fragmentation pathway [RuHCl]⁺ → RuCl + [H]⁺ (gas phase) / ωB97M-V//ωB97X-D3(BJ) (remark: not checked against measurements; unsure, as CCSD(T) disagrees) / dissociation energy at 0 K 7.22 eV
GeH(GeH₃)⁻(g) → GeH(g) + GeH₃⁻(g) / ωB97M-V//ωB97X-D3(BJ) (remark: not checked against measurements) / dissociation energy at 0 K 2.19 eV